Relaxed structures from a DFT study of Sn at the Σ5 (001) twist grain boundary in fcc Rh

They can include metastable forms and reference structures, such as a clean host or a free molecule. Learned potentials proposed many of the starting structures, and made any amorphous part.

A periodic cell (Rh149Sn), relaxed in r2SCAN with the first 20 atoms held:
150
Lattice="6.0093 6.0093 0 -6.0093 6.0093 0 -1.7949 2.9904 29.013" pbc="T T T"
Rh 1.199 3.612 0.053
Rh 1.199 9.621 0.053
Rh -1.803 6.61 1.849
Rh 4.206 6.611 1.849
Rh 0.623 1.818 2.097
Rh -0.586 4.186 2.097
Rh -4.228 5.393 2.096
Rh 1.781 5.392 2.096
Rh 0.623 7.827 2.097
Rh -3.02 9.035 2.098
Rh 2.989 9.035 2.098
Rh -0.586 10.195 2.097
Rh -1.814 4.178 28.816
Rh -4.18 5.386 28.814
Rh -3.021 7.82 28.818
Rh 2.988 7.82 28.818
Rh -5.389 9.029 28.817
Rh 0.62 9.029 28.817
Rh -1.814 10.187 28.816
Rh -4.18 11.394 28.814
Rh -1.204 2.393 3.91
Rh 1.205 3.609 3.95
Rh -2.398 4.824 3.913
Rh 3.611 4.825 3.912
Rh -0.01 6.015 3.912
Rh -3.592 7.209 3.912
Rh 2.417 7.209 3.912
Rh -1.203 8.404 3.91
Rh 1.206 9.618 3.95
Rh -0.01 12.024 3.912
Rh 0.605 1.8 5.821
Rh -0.603 4.213 5.819
Rh -4.2 5.422 5.825
Rh 1.81 5.422 5.826
Rh -1.798 6.615 5.82
Rh 4.212 6.615 5.822
Rh 0.605 7.81 5.82
Rh -2.993 9.017 5.82
Rh 3.017 9.017 5.82
Rh -0.604 10.224 5.821
Rh -1.188 2.411 7.716
Rh 1.203 3.615 7.721
Rh -2.402 4.81 7.716
Rh 0.006 6.019 7.717
Rh -3.593 7.224 7.718
Rh 2.417 7.225 7.721
Rh -1.189 8.422 7.715
Rh 1.203 9.623 7.722
Rh -2.404 10.82 7.719
Rh 0.006 12.026 7.72
Rh -0.591 4.229 9.613
Rh -4.194 5.423 9.617
Rh 1.81 5.42 9.617
Rh -1.797 6.613 9.612
Rh 4.213 6.616 9.616
Rh -5.389 7.821 9.617
Rh 0.613 7.821 9.614
Rh -3.003 9.023 9.616
Rh 3.006 9.03 9.616
Rh -0.591 10.235 9.617
Rh -1.182 2.437 11.479
Rh 1.215 3.632 11.53
Rh -2.405 4.827 11.533
Rh 0.015 6.021 11.527
Rh -3.595 7.209 11.532
Rh 2.402 7.213 11.521
Rh -1.191 8.423 11.489
Rh 1.219 9.637 11.526
Rh -2.407 10.829 11.52
Rh 0.042 12.029 11.519
Rh 4.257 6.657 13.279
Rh 0.592 7.849 13.345
Rh -2.965 9.008 13.339
Rh 3.026 9.005 13.347
Rh -0.609 10.216 13.334
Rh -0.618 4.201 13.351
Rh -1.771 6.638 13.364
Rh -5.4 7.861 13.365
Rh -4.198 5.42 13.593
Rh 1.793 5.418 13.574
Rh -1.179 2.432 15.401
Rh -1.242 8.425 15.402
Rh -3.696 9.545 15.635
Rh 0.069 10.784 15.65
Sn -2.429 11.943 15.597
Rh 0.009 4.837 15.661
Rh -2.427 5.966 15.657
Rh -4.808 7.138 15.662
Rh 1.15 7.197 15.659
Rh 2.406 9.589 15.658
Rh -1.8 4.172 17.485
Rh -4.204 5.371 17.529
Rh 1.77 5.379 17.548
Rh -0.619 6.609 17.49
Rh -3.009 7.792 17.48
Rh 3.009 7.812 17.503
Rh -5.437 8.986 17.488
Rh 0.589 8.989 17.489
Rh -1.803 10.147 17.504
Rh -0.592 12.607 17.51
Rh -1.209 2.379 19.402
Rh -0.027 4.778 19.408
Rh -2.398 5.991 19.405
Rh -4.801 7.2 19.405
Rh 1.199 7.196 19.402
Rh -1.2 8.378 19.409
Rh -3.606 9.587 19.395
Rh 2.396 9.603 19.416
Rh -0.017 10.795 19.4
Rh -2.401 12 19.393
Rh -1.806 4.188 21.299
Rh -4.21 5.387 21.297
Rh 1.801 5.389 21.297
Rh -0.599 6.595 21.3
Rh -3.012 7.787 21.296
Rh 3.001 7.788 21.296
Rh -5.411 9.001 21.296
Rh 0.596 9 21.3
Rh -1.811 10.197 21.295
Rh -0.598 12.603 21.299
Rh 0.005 4.792 23.197
Rh -2.404 5.988 23.2
Rh -4.81 7.2 23.195
Rh 1.199 7.201 23.197
Rh -7.218 8.397 23.192
Rh -1.211 8.397 23.193
Rh -3.607 9.598 23.194
Rh 2.402 9.597 23.195
Rh 0.003 10.802 23.196
Rh -2.405 11.997 23.196
Rh -1.793 4.195 25.091
Rh -4.208 5.402 25.092
Rh -0.602 6.598 25.09
Rh -3.004 7.791 25.09
Rh 3.008 7.792 25.09
Rh -5.417 8.999 25.095
Rh 0.593 8.998 25.095
Rh -1.795 10.203 25.091
Rh -4.208 11.414 25.091
Rh -0.601 12.606 25.088
Rh -0.001 4.811 27.002
Rh -2.389 6.004 27.002
Rh -4.819 7.197 27.002
Rh 1.191 7.197 27.002
Rh -7.205 8.389 27.003
Rh -1.196 8.389 27.003
Rh -3.603 9.605 26.964
Rh 2.407 9.604 26.963
Rh -0.001 10.82 27.003
Rh -2.389 12.013 27.001

A periodic cell (Rh149Sn), relaxed in r2SCAN with the first 20 atoms held:
150
Lattice="6.0093 6.0093 0 -6.0093 6.0093 0 -1.7949 2.9904 29.013" pbc="T T T"
Rh 1.199 3.612 0.053
Rh 1.199 9.621 0.053
Rh -1.803 6.61 1.849
Rh 4.206 6.611 1.849
Rh 0.623 1.818 2.097
Rh -0.586 4.186 2.097
Rh -4.228 5.393 2.096
Rh 1.781 5.392 2.096
Rh 0.623 7.827 2.097
Rh -3.02 9.035 2.098
Rh 2.989 9.035 2.098
Rh -0.586 10.195 2.097
Rh -1.814 4.178 28.816
Rh -4.18 5.386 28.814
Rh -3.021 7.82 28.818
Rh 2.988 7.82 28.818
Rh -5.389 9.029 28.817
Rh 0.62 9.029 28.817
Rh -1.814 10.187 28.816
Rh -4.18 11.394 28.814
Rh -1.205 2.391 3.906
Rh -2.399 4.822 3.912
Rh 3.61 4.821 3.912
Rh -0.014 6.013 3.912
Rh -3.595 7.207 3.912
Rh 2.414 7.208 3.912
Rh -1.207 8.4 3.908
Rh -0.014 12.021 3.913
Rh 1.204 3.605 3.951
Rh 1.203 9.614 3.95
Rh 0.598 1.793 5.822
Rh -0.606 4.208 5.822
Rh -4.204 5.416 5.822
Rh 1.805 5.417 5.822
Rh -1.802 6.61 5.824
Rh 4.205 6.611 5.822
Rh 0.599 7.805 5.824
Rh -2.997 9.012 5.823
Rh 3.014 9.015 5.821
Rh -0.609 10.218 5.823
Rh -1.196 2.404 7.721
Rh 1.183 3.613 7.713
Rh -2.417 4.79 7.709
Rh 0 6.009 7.721
Rh -3.6 7.218 7.721
Rh 2.423 7.212 7.711
Rh -1.196 8.414 7.722
Rh 1.197 9.616 7.723
Rh -2.41 10.813 7.72
Rh 0.007 12.032 7.71
Rh -0.59 4.211 9.624
Rh -4.207 5.41 9.625
Rh 1.802 5.41 9.625
Rh -1.812 6.575 9.595
Rh 4.194 6.608 9.618
Rh -5.405 7.802 9.624
Rh 0.636 7.806 9.599
Rh -3.041 9.023 9.6
Rh 3.002 9.028 9.624
Rh -0.594 10.253 9.6
Rh -1.203 2.404 11.497
Rh 1.215 3.586 11.543
Rh -2.381 4.823 11.54
Rh 2.39 7.232 11.54
Sn -1.201 8.414 11.487
Rh -0.021 12.008 11.54
Rh 0.044 5.98 11.56
Rh -3.637 7.166 11.559
Rh 1.234 9.661 11.562
Rh -2.445 10.851 11.559
Rh -0.599 4.174 13.37
Rh -1.778 6.585 13.409
Rh 4.203 6.646 13.37
Rh -5.442 7.814 13.371
Rh 0.628 7.842 13.409
Rh -3.029 8.988 13.405
Rh 3.04 9.016 13.368
Rh -0.627 10.246 13.409
Rh -4.205 5.408 13.625
Rh 1.803 5.408 13.624
Rh -1.198 2.396 15.427
Rh -1.198 8.404 15.428
Rh 0.016 4.822 15.67
Rh -2.423 5.98 15.693
Rh -4.778 7.19 15.664
Rh 1.228 7.177 15.689
Rh -3.623 9.63 15.691
Rh 2.382 9.617 15.666
Rh 0.029 10.827 15.696
Rh -2.408 11.985 15.668
Rh -1.797 4.179 17.49
Rh -4.201 5.4 17.531
Rh 1.808 5.399 17.531
Rh -0.601 6.613 17.494
Rh -2.988 7.81 17.495
Rh 3.027 7.805 17.49
Rh -5.42 9.002 17.49
Rh 0.595 8.998 17.496
Rh -1.793 10.194 17.495
Rh -0.597 12.628 17.489
Rh -1.196 2.394 19.406
Rh -0.004 4.797 19.402
Rh -2.391 6.002 19.403
Rh -4.805 7.209 19.404
Rh 1.206 7.209 19.405
Rh -1.196 8.404 19.405
Rh -3.6 9.598 19.403
Rh 2.411 9.598 19.403
Rh -0.004 10.807 19.403
Rh -2.391 12.013 19.403
Rh -1.803 4.198 21.298
Rh -4.202 5.401 21.3
Rh 1.807 5.4 21.301
Rh -0.589 6.602 21.302
Rh -2.999 7.796 21.298
Rh 3.01 7.798 21.298
Rh -5.405 9.011 21.298
Rh 0.604 9.012 21.297
Rh -1.805 10.208 21.298
Rh -0.59 12.611 21.302
Rh 0.01 4.799 23.197
Rh -2.398 5.996 23.197
Rh -4.804 7.209 23.197
Rh 1.206 7.21 23.197
Rh -7.213 8.405 23.193
Rh -1.203 8.405 23.194
Rh -3.601 9.606 23.194
Rh 2.408 9.606 23.194
Rh 0.01 10.808 23.197
Rh -2.398 12.005 23.198
Rh -1.789 4.2 25.092
Rh -4.204 5.409 25.092
Rh -0.598 6.602 25.09
Rh -2.998 7.797 25.091
Rh 3.011 7.797 25.09
Rh -5.412 9.003 25.092
Rh 0.598 9.004 25.093
Rh -1.79 10.209 25.092
Rh -4.204 11.418 25.092
Rh -0.598 12.612 25.09
Rh 0.001 4.814 27.003
Rh -2.387 6.006 27.002
Rh -4.817 7.2 27.002
Rh 1.193 7.199 27.002
Rh -7.204 8.392 27.004
Rh -1.194 8.392 27.003
Rh -3.601 9.607 26.964
Rh 2.408 9.607 26.964
Rh 0.001 10.823 27.003
Rh -2.387 12.015 27.001

A slab (Rh149Sn), relaxed in r2SCAN with the first 20 atoms held:
150
Lattice="6.0093 6.0093 0 -6.0093 6.0093 0 0 0 39.71" pbc="T T F"
Rh 0.605 3.029 19.661
Rh -1.831 4.188 19.656
Rh 4.178 4.187 19.656
Rh -4.195 5.39 19.652
Rh 1.814 5.39 19.652
Rh -3.036 7.826 19.664
Rh 2.973 7.825 19.664
Rh 0.605 9.038 19.661
Rh -0.605 6.606 19.913
Rh 5.404 6.606 19.913
Rh -3.582 3.59 21.702
Rh 2.427 3.589 21.702
Rh -1.147 4.804 21.945
Rh -2.357 7.175 21.948
Rh 3.652 7.175 21.948
Rh -1.147 10.813 21.945
Rh 0.012 2.368 21.956
Rh -4.791 6.016 21.954
Rh 1.218 6.016 21.954
Rh 0.012 8.377 21.956
Sn -1.21 8.415 6.103
Rh 1.191 1.218 6.494
Rh -1.21 2.405 6.506
Rh 2.368 3.623 6.475
Rh -0.02 4.805 6.495
Rh -2.427 5.98 6.467
Rh 3.611 6.015 6.495
Rh 1.221 7.197 6.475
Rh 2.399 9.602 6.494
Rh 0.008 10.85 6.467
Rh -0.598 0.598 8.318
Rh 0.597 3.015 8.318
Rh -1.822 4.213 8.317
Rh -4.215 5.41 8.313
Rh 1.794 5.41 8.317
Rh -0.616 6.618 8.307
Rh -3.006 7.816 8.306
Rh 2.993 7.805 8.318
Rh 0.587 9.014 8.306
Rh -1.804 10.211 8.307
Rh 1.186 1.195 10.222
Rh -1.209 2.405 10.22
Rh -3.606 3.614 10.221
Rh 2.402 3.603 10.213
Rh -0.002 4.8 10.221
Rh -2.408 6.017 10.216
Rh 3.591 6.02 10.221
Rh 1.187 7.216 10.215
Rh -1.209 8.415 10.21
Rh -0.013 10.813 10.217
Rh -0.603 0.604 12.124
Rh 0.59 3.013 12.12
Rh -1.817 4.206 12.12
Rh 4.2 4.21 12.122
Rh -4.215 5.41 12.129
Rh 1.794 5.41 12.127
Rh -0.61 6.609 12.126
Rh -3.015 7.814 12.122
Rh 2.998 7.805 12.119
Rh 0.594 9.013 12.122
Rh 1.194 1.211 14.023
Rh -1.216 2.404 14.025
Rh 2.395 3.608 14.019
Rh -0.005 4.809 14.025
Rh -2.413 6.004 14.023
Rh 3.599 6.003 14.024
Rh 1.193 7.217 14.022
Rh -1.216 8.414 14.025
Rh 2.394 9.613 14.02
Rh -0.002 10.818 14.023
Rh 0.582 3.003 15.922
Rh -1.805 4.207 15.922
Rh 4.207 4.21 15.921
Rh -4.217 5.417 15.926
Rh 1.792 5.417 15.927
Rh -0.612 6.61 15.921
Rh 5.399 6.612 15.922
Rh -3.013 7.807 15.922
Rh 2.999 7.804 15.923
Rh 0.584 9.01 15.921
Rh 1.181 1.199 17.84
Rh -1.208 2.391 17.841
Rh 2.393 3.603 17.8
Rh -0.014 4.821 17.837
Rh -2.4 6.014 17.839
Rh 3.61 6.013 17.838
Rh 1.179 7.208 17.841
Rh -1.208 8.401 17.838
Rh 2.392 9.613 17.8
Rh -0.014 10.829 17.837
Rh -0.571 0.583 23.809
Rh -1.786 2.992 23.771
Rh 0.643 4.187 23.772
Rh -2.978 5.38 23.771
Rh 3.032 5.38 23.771
Rh -0.571 6.592 23.81
Rh -4.172 7.809 23.774
Rh 1.837 7.809 23.774
Rh -1.786 9.001 23.771
Rh 0.643 10.196 23.771
Rh 0.029 2.395 25.685
Rh -3.576 3.59 25.686
Rh 2.433 3.59 25.686
Rh -1.175 4.783 25.685
Rh -4.771 5.991 25.685
Rh 1.238 5.991 25.685
Rh -2.382 7.197 25.685
Rh 3.628 7.197 25.685
Rh 0.03 8.405 25.685
Rh -1.175 10.793 25.685
Rh -0.573 0.585 27.584
Rh -1.775 2.983 27.581
Rh 0.629 4.196 27.581
Rh -2.971 5.392 27.581
Rh 3.038 5.392 27.581
Rh -0.573 6.594 27.584
Rh -4.185 7.796 27.581
Rh 1.825 7.796 27.581
Rh -1.775 8.992 27.581
Rh 0.629 10.206 27.581
Rh 0.027 2.388 29.493
Rh -3.579 3.59 29.489
Rh 2.431 3.59 29.489
Rh -1.175 4.791 29.493
Rh -4.78 5.993 29.493
Rh 1.23 5.993 29.493
Rh -2.378 7.195 29.493
Rh 3.632 7.196 29.493
Rh 0.027 8.398 29.493
Rh -1.175 10.801 29.493
Rh -0.574 0.585 31.399
Rh -1.776 2.99 31.397
Rh 0.627 4.19 31.396
Rh -2.979 5.393 31.397
Rh 3.03 5.393 31.397
Rh -0.574 6.595 31.399
Rh -4.179 7.796 31.397
Rh 1.83 7.796 31.397
Rh -1.776 9 31.397
Rh 0.627 10.199 31.396
Rh 0.026 2.388 33.219
Rh -3.58 3.59 33.219
Rh 2.43 3.59 33.219
Rh -1.176 4.792 33.219
Rh -4.782 5.993 33.219
Rh 1.228 5.993 33.219
Rh -2.377 7.196 33.219
Rh 3.632 7.196 33.219
Rh 0.026 8.398 33.219
Rh -1.176 10.801 33.219

A slab (Rh150Sn), relaxed in r2SCAN with the first 20 atoms held:
151
Lattice="6.0093 6.0093 0 -6.0093 6.0093 0 0 0 39.71" pbc="T T F"
Rh 0.605 3.029 19.661
Rh -1.831 4.188 19.656
Rh 4.178 4.187 19.656
Rh -4.195 5.39 19.652
Rh 1.814 5.39 19.652
Rh -3.036 7.826 19.664
Rh 2.973 7.825 19.664
Rh 0.605 9.038 19.661
Rh -0.605 6.606 19.913
Rh 5.404 6.606 19.913
Rh -3.582 3.59 21.702
Rh 2.427 3.589 21.702
Rh -1.147 4.804 21.945
Rh -2.357 7.175 21.948
Rh 3.652 7.175 21.948
Rh -1.147 10.813 21.945
Rh 0.012 2.368 21.956
Rh -4.791 6.016 21.954
Rh 1.218 6.016 21.954
Rh 0.012 8.377 21.956
Rh 1.194 1.203 6.489
Rh -1.21 2.405 6.488
Rh 2.396 3.607 6.489
Rh -0.008 4.809 6.488
Rh -2.411 6.011 6.489
Rh 3.598 6.011 6.489
Rh 1.194 7.212 6.489
Rh -1.21 8.414 6.489
Rh 2.396 9.616 6.489
Rh -0.008 10.818 6.489
Rh 0.594 3.006 8.31
Rh -1.811 4.208 8.31
Rh 4.198 4.208 8.31
Rh -4.214 5.41 8.31
Rh 1.795 5.41 8.31
Rh -0.609 6.612 8.31
Rh 5.401 6.611 8.31
Rh -3.012 7.814 8.31
Rh 2.997 7.814 8.31
Rh 0.593 9.015 8.31
Rh 1.193 1.202 10.217
Rh -1.209 2.405 10.217
Rh 2.396 3.607 10.215
Rh -0.009 4.808 10.217
Rh -2.411 6.012 10.217
Rh 3.598 6.012 10.217
Rh 1.193 7.211 10.217
Rh -1.209 8.414 10.217
Rh 2.396 9.616 10.215
Rh -0.009 10.818 10.217
Rh 0.592 3.006 12.125
Rh -1.81 4.207 12.125
Rh 4.199 4.207 12.125
Rh -4.215 5.41 12.125
Rh 1.794 5.41 12.125
Rh -0.609 6.611 12.13
Rh 5.4 6.611 12.13
Rh -3.013 7.812 12.125
Rh 2.997 7.812 12.125
Rh 0.592 9.015 12.125
Rh 1.193 1.209 14.024
Rh -1.216 2.404 14.024
Rh 2.395 3.606 14.021
Rh -0.003 4.809 14.024
Rh -2.413 6.003 14.024
Rh 3.597 6.003 14.024
Rh 1.194 7.218 14.024
Rh -1.216 8.413 14.024
Rh 2.395 9.616 14.021
Rh -0.003 10.818 14.024
Rh 0.583 3.002 15.923
Rh -1.804 4.208 15.922
Rh 4.205 4.208 15.922
Rh -4.217 5.417 15.924
Rh 1.792 5.417 15.924
Rh -0.61 6.611 15.922
Rh 5.399 6.611 15.922
Rh -3.012 7.805 15.923
Rh 2.998 7.805 15.923
Rh 0.583 9.011 15.922
Rh 1.18 1.198 17.841
Rh -1.208 2.391 17.84
Rh 2.393 3.604 17.8
Rh -0.014 4.82 17.837
Rh -2.399 6.014 17.839
Rh 3.61 6.014 17.839
Rh 1.18 7.208 17.841
Rh -1.208 8.401 17.84
Rh 2.393 9.613 17.8
Rh -0.014 10.829 17.837
Rh -0.569 0.583 23.809
Rh -1.785 2.991 23.771
Rh 0.642 4.187 23.774
Rh -2.977 5.378 23.769
Rh 3.032 5.381 23.77
Rh -0.572 6.592 23.809
Rh -4.171 7.809 23.773
Rh 1.836 7.809 23.773
Rh -1.787 9.003 23.77
Rh 0.643 10.196 23.771
Rh 0.032 2.395 25.685
Rh -3.576 3.588 25.685
Rh 2.435 3.591 25.686
Rh -1.176 4.782 25.685
Rh -4.768 5.99 25.683
Rh 1.237 5.991 25.685
Rh -2.382 7.197 25.685
Rh 3.628 7.197 25.685
Rh 0.028 8.405 25.683
Rh -1.174 10.794 25.683
Rh -0.57 0.587 27.586
Rh -1.773 2.983 27.581
Rh 0.629 4.197 27.58
Rh -2.968 5.39 27.583
Rh 3.037 5.393 27.581
Rh -0.573 6.594 27.584
Rh -4.184 7.797 27.581
Rh 1.823 7.794 27.582
Rh -1.777 8.994 27.583
Rh 0.63 10.206 27.575
Rh 0.026 2.391 29.5
Rh -3.574 3.596 29.48
Rh 2.429 3.589 29.496
Rh -1.172 4.793 29.5
Rh -4.786 5.998 29.485
Rh 1.231 5.991 29.5
Rh -2.377 7.196 29.489
Rh 3.632 7.196 29.49
Rh 0.035 8.394 29.485
Rh -1.179 10.794 29.483
Rh -1.77 2.995 31.409
Rh 0.628 4.19 31.41
Rh -2.995 5.402 31.382
Rh 3.025 5.389 31.409
Rh -0.571 6.589 31.41
Rh 5.427 6.579 31.383
Rh -4.181 7.804 31.409
Rh 1.84 7.812 31.382
Rh -1.76 8.991 31.381
Rh 0.628 10.199 31.387
Rh 0.019 2.362 33.248
Rh -1.203 4.799 33.249
Rh -4.777 5.983 33.214
Rh 1.236 6.021 33.248
Rh -2.377 7.196 33.216
Rh 3.633 7.196 33.217
Rh 0.023 8.409 33.214
Rh 2.419 9.595 33.214
Rh -1.163 10.806 33.213
Rh 2.458 3.583 33.251
Sn 0.628 4.192 35.094
